DFT results

compound; space group; case; theory; computed largest energy gap near the Fermi level [eV]; computed gap between the highest occupied and lowest unoccupied levels [eV]; total magnetic moment per cell [Bohr magnetons]; largest atomic spin magnetic moment [Bohr magnetons]
SrCrF4; I4/mcm; Cl_F defect, 1 in 16; HSE06; 3.973; 3.973; 16; 3.320